Q: What does PBE give for magnesium metavanadate (space group C2/m, no. 12)?
A: The average volume per atom is 13.8 Å3/atom.

Q: What does PBEsol give for YAgMg (space group P31m, no. 157)?
A: The electronic DOS in a window of about ±0.4 eV centered on the Fermi energy is 0.854 states/eV per atom.

Q: What does PBE give for a ZrTiN(100) slab (space group Pmn2₁, no. 31) (d_slab = 7.9 Å)?
A: The γ_surf is 2.23 J m⁻².

Q: What does HSE06@PBE give for a SnGeSi₄(010) slab (space group Imm2, no. 44) (18.0-Å-thick slab passivated with hydrogen)?
A: The ionization potential is 4.38 eV.